The adsorbed product of the step O-H* + AlCl3 → O-AlCl2* + HCl on hydroxylated monoclinic HfO2 (001) facet with 7.6 μ-OH groups per nm² (adsorbate coverage of 0.95 per nm²) was studied in r2SCAN on r2SCAN+rVV10 geometries (remark: the product may have lower forms), where its ΔE_vac relative to the adsorbate-free surface equals 0.86 eV.